When vacant O site near the boundary between non-crystalline SiO2 and non-crystalline InGaZnO4 (within non-crystalline InGaZnO4, 2.2 Å from interface no. 2) is calculated with r2SCAN meta-GGA (remark: one site in one model; shallow levels aren't counted; the defect moves or rebonds away from this site; a lower structure may be missing), the stable charge state q for any EF in the a-InGaZnO4 gap is 2 e. When Si on Ga's site near the interface of amorphous Al2O3 on amorphous InGaZnO4 (2.1 Å into the amorphous InGaZnO4 from interface 1) is calculated with TASK (remark: one site in one model; shallow levels aren't counted), the stable charge state q for any EF in the a-InGaZnO4 gap is 1 e.